compound  symmetry  system  functional  magnetic moment per atom [μB per atom]
PtCoCuAl  P4mm, tetragonal  using the TiCoCuAl cell parameters  r2SCAN  0.35
PbMnCl<sub>6</sub>  Pmma, orthorhombic  using the PbTiCl<sub>6</sub> cell parameters  HSE06  0.50
Co<sub>3</sub>Ge<sub>2</sub>  P-6m2, hexagonal  under uniaxial strain of -1.5% in the [0001] direction  PBEsol  0.38
Hf<sub>4</sub>CoCu  C2/m, monoclinic  under uniaxial strain of +1.5% in the [010] direction  PBE  0.11